Computed values

PBE0-D3(BJ)//ωB97X-D3(BJ) predicts that the gas-phase electron-impact dissociative ionization C2H5F + e⁻ → CH3⁺ + CH2F + 2e⁻ (parent molecule: fluoroethane) has a thermochemical reaction threshold ΔE(0 K) of 13.82 eV. CCSD(T)//ωB97X-D3(BJ) predicts that the gas-phase dissociative electron attachment e⁻ + GaFI2 → GaFI⁻ + I (remark: not checked against measurements) has a thermochemical reaction threshold ΔE(0 K) of -0.26 eV. r2SCAN-D4//ωB97X-D3(BJ) gives the gas-phase dissociative electron attachment e⁻ + Ta(NtBu)F → Ta(NtBu)⁻ + F (remark: not checked against measurements) a thermochemical reaction threshold ΔE(0 K) of 5.77 eV. B2GP-PLYP-D3(BJ)//ωB97X-D3(BJ) gives the gas-phase dissociative ionization e⁻ + tBuBr → CH3CBr(CH2)CH3⁺ (rearranged) + H + 2 e⁻ (parent molecule: tert-butyl bromide) (remark: this method's mean absolute error is over its lab check's limit) a thermochemical reaction threshold ΔE(0 K) of 11.02 eV. r2SCAN-D4//ωB97X-D3(BJ) gives the gas-phase dissociative electron attachment e⁻ + ZrCpCl → ZrCl + Cp⁻ (remark: not checked against measurements; a ground state's spin is unsure) a thermochemical reaction threshold ΔE(0 K) of 3.06 eV. r2SCAN-D4//ωB97X-D3(BJ) gives the gas-phase dissociative ionization e⁻ + SnCl4(NCMe) → SnCl4⁺ + MeCN + 2 e⁻ (NCMe: acetonitrile) (remark: not checked against measurements) a thermochemical reaction threshold ΔE(0 K) of 11.31 eV. PBE0-D3(BJ)//ωB97X-D3(BJ) gives the gas-phase dissociative electron attachment e⁻ + Zn(OH)(Me-amd) → Zn(Me-amd)⁻ (rearranged) + OH (Me-amd: N,N'-dimethylacetamidinato) (remark: not checked against measurements) a thermochemical reaction threshold ΔE(0 K) of 2.83 eV. B2GP-PLYP-D3(BJ)//ωB97X-D3(BJ) predicts that the gas-phase dissociative ionization e⁻ + GaMeCl → GaMe + Cl⁺ + 2 e⁻ (remark: not checked against measurements) has a thermochemical reaction threshold ΔE(0 K) of 15.81 eV. ωB97M-V//ωB97X-D3(BJ) gives the gas-phase dissociative ionization e⁻ + TiF4(NHMe2) → TiF4 + HNMe2⁺ + 2 e⁻ (remark: not checked against measurements) a thermochemical reaction threshold ΔE(0 K) of 9.14 eV. ωB97M-V//ωB97X-D3(BJ) gives the gas-phase ion-pair formation e⁻ + IrI(CO)3 → Ir(CO)3⁺ + I⁻ + e⁻ (remark: not checked against measurements) a thermochemical reaction threshold ΔE(0 K) of 7.58 eV. ωB97M-V//ωB97X-D3(BJ) predicts that H⁻ formation from SiH2=NH by gas-phase DEA with SiHNH as the neutral co-product (parent molecule: silanimine) (remark: not checked against measurements) has a thermochemical reaction threshold ΔE(0 K) of 2.65 eV. r2SCAN-D4//ωB97X-D3(BJ) predicts that the reaction POF3(g) + e⁻ → PF3(g) + O⁻(g) (remark: not checked against measurements) has a thermochemical reaction threshold ΔE(0 K) of 4.19 eV. r2SCAN-D4//ωB97X-D3(BJ) predicts that the gas-phase dissociative electron attachment e⁻ + SbH2(NEtMe) → SbH2⁻ + NEtMe (remark: not checked against measurements) has a thermochemical reaction threshold ΔE(0 K) of 0.49 eV. PBE0-D3(BJ)//ωB97X-D3(BJ) predicts that the H-loss channel forming ReO2⁻ in DEA to gaseous ReO2H (remark: not checked against measurements; a ground state's spin is unsure) has a thermochemical reaction threshold ΔE(0 K) of 0.85 eV. PBE0-D3(BJ)//ωB97X-D3(BJ) gives the gas-phase dissociative ionization e⁻ + SiMe2(NCO) → SiMe(NCO) + CH3⁺ + 2 e⁻ (remark: not checked against measurements) a thermochemical reaction threshold ΔE(0 K) of 12.55 eV. PBE0-D3(BJ)//ωB97X-D3(BJ) predicts that the gas-phase dissociative ionization e⁻ + c-C3H6 → C3H5 (SMILES [CH]1CC1) + H⁺ + 2 e⁻ (parent molecule: cyclopropane) has a thermochemical reaction threshold ΔE(0 K) of 18.08 eV. CCSD(T)//ωB97X-D3(BJ) predicts that the S-loss channel forming FeS⁻ in DEA to gaseous FeS2 (remark: not checked against measurements; a ground state's spin is unsure) has a thermochemical reaction threshold ΔE(0 K) of 0.92 eV. r2SCAN-D4//ωB97X-D3(BJ) predicts that the gas-phase dissociative electron attachment e⁻ + InCl2(dmp) → InCl2 + dmp⁻ (dmp: 3-dimethylaminopropyl) (remark: not checked against measurements) has a thermochemical reaction threshold ΔE(0 K) of 3.37 eV. PBE0-D3(BJ)//ωB97X-D3(BJ) gives the gas-phase dissociative electron attachment e⁻ + SeMe(vinyl) → Se(vinyl) + CH3⁻ (remark: not checked against measurements) a thermochemical reaction threshold ΔE(0 K) of 2.64 eV. r2SCAN-D4//ωB97X-D3(BJ) gives the gas-phase ion-pair formation e⁻ + Me2S2 → CH3SSCH2⁺ (rearranged) + H⁻ + e⁻ (parent molecule: dimethyl disulfide) (remark: not checked against measurements) a thermochemical reaction threshold ΔE(0 K) of 10.06 eV. r2SCAN-D4//ωB97X-D3(BJ) gives the reaction AlCl3(NH3)(g) + e⁻ → AlCl2(NH3)(g) + Cl⁻(g) (remark: not checked against measurements) a thermochemical reaction threshold ΔE(0 K) of 1.68 eV. CCSD(T)//ωB97X-D3(BJ) gives the gas-phase dissociative electron attachment e⁻ + SiHMe(OEt) → SiHMe⁻ + OEt (remark: not checked against measurements; a structure keeps a stray imaginary mode) a thermochemical reaction threshold ΔE(0 K) of 3.07 eV. CCSD(T)//ωB97X-D3(BJ) gives the gas-phase dissociative ionization e⁻ + W(CO)2(NO) → W(CO)(NO) + CO⁺ + 2 e⁻ (remark: not checked against measurements; some of this molecule's thresholds have a large triples correction; spin-contaminated) a thermochemical reaction threshold ΔE(0 K) of 15.83 eV. PBE0-D3(BJ)//ωB97X-D3(BJ) gives the gas-phase ion-pair formation e⁻ + SiBrI3 → SiBrI2⁺ + I⁻ + e⁻ (remark: not checked against measurements) a thermochemical reaction threshold ΔE(0 K) of 7.26 eV. B2GP-PLYP-D3(BJ)//ωB97X-D3(BJ) predicts that dissociative electron ionisation of an isolated Sb(OH)3 molecule into Sb(OH)2⁺, neutral OH and 2 outgoing electrons (remark: not checked against measurements) has a thermochemical reaction threshold ΔE(0 K) of 11.18 eV. B2GP-PLYP-D3(BJ)//ωB97X-D3(BJ) predicts that the gas-phase dissociative ionization e⁻ + MoOCl(OMe) → MoCl(OMe)⁺ + O + 2 e⁻ (remark: not checked against measurements) has a thermochemical reaction threshold ΔE(0 K) of 14.22 eV. ωB97M-V//ωB97X-D3(BJ) predicts that the gas-phase ion-pair formation e⁻ + GaMe2(NEtMe) → GaMe2⁻ + NEtMe⁺ (rearranged) + e⁻ (remark: not checked against measurements) has a thermochemical reaction threshold ΔE(0 K) of 7.58 eV. PBE0-D3(BJ)//ωB97X-D3(BJ) gives the gas-phase dissociative ionization e⁻ + Ru(dmae) → Ru⁺ + dmae + 2 e⁻ (dmae: 2-dimethylaminoethoxo) (remark: not checked against measurements; a ground state's spin is unsure; an atom's spin-orbit lowering may be too small) a thermochemical reaction threshold ΔE(0 K) of 10.24 eV. PBE0-D3(BJ)//ωB97X-D3(BJ) predicts that dissociative electron ionisation of an isolated GeCl3(NC4H8) molecule into GeCl3⁺, neutral NC4H8 and 2 outgoing electrons (ligand: pyrrolidino) (remark: not checked against measurements) has a thermochemical reaction threshold ΔE(0 K) of 11.41 eV. PBE0-D3(BJ)//ωB97X-D3(BJ) predicts that the capture of a free electron by vapor-phase Ru(CO)2(PF3) with dissociation to Ru(CO)(PF3)⁻ + CO (remark: not checked against measurements) has a thermochemical reaction threshold ΔE(0 K) of 0.18 eV. ωB97M-V//ωB97X-D3(BJ) predicts that the gas-phase dissociative ionization e⁻ + MoMeF5 → MoF5⁺ + CH3 + 2 e⁻ (remark: not checked against measurements) has a thermochemical reaction threshold ΔE(0 K) of 11.20 eV. B2GP-PLYP-D3(BJ)//ωB97X-D3(BJ) predicts that the gas-phase dissociative electron attachment e⁻ + SnF4(PMe3) → SnF3(PMe3) + F⁻ (remark: not checked against measurements) has a thermochemical reaction threshold ΔE(0 K) of 1.52 eV.